Simulation summary

At the DD-r2SCAN level, bismuth on the hafnium site in monoclinic hafnium(IV) oxide (net spin 1 μB at charge 0 and 0 μB at charge -1) (remark: one charge is never the lowest (negative U); such values missed their lab check) shows a vertical emission energy for radiative electron capture at charge state 0 of 3.19 eV and a vertical excitation energy from the defect level to the CBM, initial charge state -1 of 5.12 eV.